Calculations on orthorhombic TiNiGe (#62) with DFT-r2SCAN yield an rms displacement of Ge along the a axis at 298 K of 0.065 Å, a √⟨u_b²⟩ of Ge at 298 K of 0.062 Å and an rms displacement of Ge along c at 298 K of 0.068 Å.
With DFT-r2SCAN, we obtain for tetragonal Zn$_{5}$In$_{2}$S$_{8}$ (#119) an rms displacement of Zn along c at 298 K of 0.113 Å, an rms displacement of Zn perpendicular to c at 298 K of 0.111 Å, an rms displacement of In along c at 298 K of 0.099 Å, an rms displacement of In perpendicular to c at 298 K of 0.105 Å, an rms displacement of S along c at 298 K of 0.103 Å and an rms displacement of S perpendicular to c at 298 K of 0.100 Å.
With r²SCAN+U, we obtain for rhombohedral La$_{2}$MgMnO$_{6}$ (#148) an rms displacement of La along c at 298 K of 0.076 Å, an rms displacement of La perpendicular to c at 298 K of 0.074 Å, an rms displacement of Mg along c at 298 K of 0.067 Å, an rms displacement of Mg perpendicular to c at 298 K of 0.068 Å, an rms displacement of Mn along c at 298 K of 0.056 Å and an rms displacement of Mn perpendicular to c at 298 K of 0.056 Å.
With DFT-r2SCAN, we obtain for orthorhombic magnesium thioaluminate (MgAl$_{2}$S$_{4}$) (#62) an rms displacement of S along the a axis at 298 K of 0.088 Å, a √⟨u_b²⟩ of S at 298 K of 0.084 Å and an rms displacement of S along c at 298 K of 0.082 Å.
Calculations on jimboite (manganese orthoborate) with r²SCAN+U yield an rms displacement of Mn along the a axis at 298 K of 0.082 Å, a √⟨u_b²⟩ of Mn at 298 K of 0.080 Å, an rms displacement of Mn along c at 298 K of 0.093 Å, an rms displacement of B along the a axis at 298 K of 0.069 Å, a √⟨u_b²⟩ of B at 298 K of 0.077 Å and an rms displacement of B along c at 298 K of 0.078 Å.
With DFT-r2SCAN, we obtain for hexagonal SmRhSn (#189) an rms displacement of Sm along c at 298 K of 0.090 Å, an rms displacement of Sm perpendicular to c at 298 K of 0.090 Å, an rms displacement of Rh along c at 298 K of 0.104 Å, an rms displacement of Rh perpendicular to c at 298 K of 0.090 Å, an rms displacement of Sn along c at 298 K of 0.095 Å and an rms displacement of Sn perpendicular to c at 298 K of 0.086 Å.
Calculations on tetragonal CaPdF$_{4}$ (#140) with DFT-r2SCAN yield an rms displacement of Ca along c at 298 K of 0.089 Å, an rms displacement of Ca perpendicular to c at 298 K of 0.085 Å, an rms displacement of Pd along c at 298 K of 0.072 Å, an rms displacement of Pd perpendicular to c at 298 K of 0.081 Å, an rms displacement of F along c at 298 K of 0.101 Å and an rms displacement of F perpendicular to c at 298 K of 0.104 Å.
Calculations on monoclinic InWO$_{2}$ (#12) with r²SCAN+U yield an rms displacement of O along the a axis at 298 K of 0.097 Å, a √⟨u_b²⟩ of O at 298 K of 0.089 Å and an rms displacement of O along c at 298 K of 0.081 Å.
With r²SCAN+U, we obtain for NaVSi2O6 (C2/c) an rms displacement of Na along the a axis at 298 K of 0.131 Å, a √⟨u_b²⟩ of Na at 298 K of 0.091 Å, an rms displacement of Na along c at 298 K of 0.110 Å, an rms displacement of V along the a axis at 298 K of 0.059 Å, a √⟨u_b²⟩ of V at 298 K of 0.062 Å and an rms displacement of V along c at 298 K of 0.060 Å.
With r²SCAN+U, we obtain for orthorhombic NiTi$_{2}$O$_{5}$ (#63) an rms displacement of Ni along the a axis at 298 K of 0.072 Å, a √⟨u_b²⟩ of Ni at 298 K of 0.068 Å, an rms displacement of Ni along c at 298 K of 0.069 Å, an rms displacement of Ti along the a axis at 298 K of 0.062 Å, a √⟨u_b²⟩ of Ti at 298 K of 0.064 Å and an rms displacement of Ti along c at 298 K of 0.067 Å.
With r²SCAN+U, we obtain for double perovskite NaHoNiWO$_{6}$ an rms displacement of Ni along the a axis at 298 K of 0.066 Å, a √⟨u_b²⟩ of Ni at 298 K of 0.065 Å, an rms displacement of Ni along c at 298 K of 0.064 Å, an rms displacement of W along the a axis at 298 K of 0.057 Å, a √⟨u_b²⟩ of W at 298 K of 0.056 Å and an rms displacement of W along c at 298 K of 0.056 Å.
Calculations on trigonal Ag$_{2}$Sc$_{2}$HfS$_{6}$ (#162) with DFT-r2SCAN yield an rms displacement of S along c at 298 K of 0.098 Å and an rms displacement of S perpendicular to c at 298 K of 0.091 Å.
Calculations on SrYCuTe2Se (Cmcm) with r²SCAN+rVV10 yield an rms displacement of Se along the a axis at 298 K of 0.093 Å, a √⟨u_b²⟩ of Se at 298 K of 0.097 Å and an rms displacement of Se along c at 298 K of 0.086 Å.
Calculations on CuAu-ordered In$_{0.5}$Ga$_{0.5}$P with DFT-r2SCAN yield an rms displacement of In along c at 298 K of 0.092 Å, an rms displacement of In perpendicular to c at 298 K of 0.094 Å, an rms displacement of Ga along c at 298 K of 0.090 Å, an rms displacement of Ga perpendicular to c at 298 K of 0.090 Å, an rms displacement of P along c at 298 K of 0.086 Å and an rms displacement of P perpendicular to c at 298 K of 0.086 Å.
Calculations on orthorhombic In$_{2}$AlN$_{3}$ (#36) with DFT-r2SCAN yield an rms displacement of N along the a axis at 298 K of 0.068 Å, a √⟨u_b²⟩ of N at 298 K of 0.069 Å and an rms displacement of N along c at 298 K of 0.072 Å.
Calculations on trigonal Ge$_{2}$Te$_{3}$ (#162) with r²SCAN+rVV10 yield an rms displacement of Ge along c at 298 K of 0.156 Å, an rms displacement of Ge perpendicular to c at 298 K of 0.113 Å, an rms displacement of Te along c at 298 K of 0.136 Å and an rms displacement of Te perpendicular to c at 298 K of 0.118 Å.
Calculations on Sr2CaWO6 (P21/c) with DFT-r2SCAN yield an rms displacement of Sr along the a axis at 298 K of 0.089 Å, a √⟨u_b²⟩ of Sr at 298 K of 0.090 Å, an rms displacement of Sr along c at 298 K of 0.090 Å, an rms displacement of Ca along the a axis at 298 K of 0.073 Å, a √⟨u_b²⟩ of Ca at 298 K of 0.071 Å and an rms displacement of Ca along c at 298 K of 0.070 Å.
With DFT-r2SCAN, we obtain for Li5GaO4 (Pbca) an rms displacement of Li along the a axis at 298 K of 0.102 Å, a √⟨u_b²⟩ of Li at 298 K of 0.101 Å, an rms displacement of Li along c at 298 K of 0.103 Å, an rms displacement of Ga along the a axis at 298 K of 0.067 Å, a √⟨u_b²⟩ of Ga at 298 K of 0.070 Å and an rms displacement of Ga along c at 298 K of 0.069 Å.
With DFT-r2SCAN, we obtain for thortveitite (scandium pyrosilicate) an rms displacement of O along the a axis at 298 K of 0.078 Å, a √⟨u_b²⟩ of O at 298 K of 0.090 Å and an rms displacement of O along c at 298 K of 0.083 Å.
Calculations on monoclinic Y$_{2}$RuO$_{6}$ (#14) with DFT-r2SCAN yield an rms displacement of Y along the a axis at 298 K of 0.083 Å, a √⟨u_b²⟩ of Y at 298 K of 0.072 Å, an rms displacement of Y along c at 298 K of 0.085 Å, an rms displacement of Ru along the a axis at 298 K of 0.069 Å, a √⟨u_b²⟩ of Ru at 298 K of 0.072 Å and an rms displacement of Ru along c at 298 K of 0.072 Å.
With DFT-r2SCAN, we obtain for Mg5In2 (Ibam) an rms displacement of Mg along the a axis at 298 K of 0.139 Å, a √⟨u_b²⟩ of Mg at 298 K of 0.130 Å, an rms displacement of Mg along c at 298 K of 0.129 Å, an rms displacement of In along the a axis at 298 K of 0.108 Å, a √⟨u_b²⟩ of In at 298 K of 0.121 Å and an rms displacement of In along c at 298 K of 0.116 Å.
With DFT-r2SCAN, we obtain for orthorhombic strontium tellurate (SrTeO$_{4}$) (#60) an rms displacement of O along the a axis at 298 K of 0.104 Å, a √⟨u_b²⟩ of O at 298 K of 0.099 Å and an rms displacement of O along c at 298 K of 0.103 Å.
Calculations on monoclinic SrAgF$_{4}$ (#12) with DFT-r2SCAN yield an rms displacement of Ag along the a axis at 298 K of 0.123 Å, a √⟨u_b²⟩ of Ag at 298 K of 0.112 Å, an rms displacement of Ag along c at 298 K of 0.104 Å, an rms displacement of Sr along the a axis at 298 K of 0.092 Å, a √⟨u_b²⟩ of Sr at 298 K of 0.091 Å and an rms displacement of Sr along c at 298 K of 0.099 Å.
Calculations on tetragonal Zr$_{3}$GeO$_{8}$ (#121) with DFT-r2SCAN yield an rms displacement of Zr along c at 298 K of 0.063 Å, an rms displacement of Zr perpendicular to c at 298 K of 0.061 Å, an rms displacement of Ge along c at 298 K of 0.062 Å, an rms displacement of Ge perpendicular to c at 298 K of 0.057 Å, an rms displacement of O along c at 298 K of 0.075 Å and an rms displacement of O perpendicular to c at 298 K of 0.078 Å.
With r²SCAN+U, we obtain for orthorhombic lithium manganese dioxide an rms displacement of O along the a axis at 298 K of 0.066 Å, a √⟨u_b²⟩ of O at 298 K of 0.103 Å and an rms displacement of O along c at 298 K of 0.069 Å.
Calculations on ZnGaAlTe4 (I-4) with r²SCAN+rVV10 yield an rms displacement of Te along c at 298 K of 0.107 Å and an rms displacement of Te perpendicular to c at 298 K of 0.109 Å.
With r²SCAN+U, we obtain for rhombohedral BaCo(PO$_{4}$)$_{2}$ (#148) an rms displacement of Ba along c at 298 K of 0.131 Å, an rms displacement of Ba perpendicular to c at 298 K of 0.086 Å, an rms displacement of Co along c at 298 K of 0.074 Å, an rms displacement of Co perpendicular to c at 298 K of 0.055 Å, an rms displacement of P along c at 298 K of 0.074 Å and an rms displacement of P perpendicular to c at 298 K of 0.062 Å.
With DFT-r2SCAN, we obtain for low-temperature argyrodite Li$_{6}$PS$_{5}$I an rms displacement of S along the a axis at 298 K of 0.122 Å, a √⟨u_b²⟩ of S at 298 K of 0.123 Å, an rms displacement of S along c at 298 K of 0.125 Å, an rms displacement of I along the a axis at 298 K of 0.140 Å, a √⟨u_b²⟩ of I at 298 K of 0.143 Å and an rms displacement of I along c at 298 K of 0.136 Å.
Calculations on monoclinic Sc$_{3}$SiSe$_{2}$ (#15) with DFT-r2SCAN yield an rms displacement of Se along the a axis at 298 K of 0.078 Å, a √⟨u_b²⟩ of Se at 298 K of 0.077 Å and an rms displacement of Se along c at 298 K of 0.079 Å.
Calculations on orthorhombic RbIn(SeO$_{3}$)$_{2}$ (#62) with DFT-r2SCAN yield an rms displacement of Se along the a axis at 298 K of 0.094 Å, a √⟨u_b²⟩ of Se at 298 K of 0.093 Å, an rms displacement of Se along c at 298 K of 0.105 Å, an rms displacement of O along the a axis at 298 K of 0.119 Å, a √⟨u_b²⟩ of O at 298 K of 0.126 Å and an rms displacement of O along c at 298 K of 0.137 Å.
Calculations on tetragonal Fe$_{3}$AlSi$_{2}$ (#123) with DFT-r2SCAN yield an rms displacement of Fe along c at 298 K of 0.053 Å, an rms displacement of Fe perpendicular to c at 298 K of 0.053 Å, an rms displacement of Al along c at 298 K of 0.059 Å, an rms displacement of Al perpendicular to c at 298 K of 0.058 Å, an rms displacement of Si along c at 298 K of 0.060 Å and an rms displacement of Si perpendicular to c at 298 K of 0.059 Å.
Calculations on tetragonal CdBeS$_{2}$ (#122) with DFT-r2SCAN yield an rms displacement of Cd along c at 298 K of 0.117 Å, an rms displacement of Cd perpendicular to c at 298 K of 0.103 Å, an rms displacement of Be along c at 298 K of 0.097 Å, an rms displacement of Be perpendicular to c at 298 K of 0.096 Å, an rms displacement of S along c at 298 K of 0.091 Å and an rms displacement of S perpendicular to c at 298 K of 0.086 Å.